RuIr5(100) surface [Cmmm], 5.7 Å thick layer | rMS-RPBEl | calculated band gap: 0.0 eV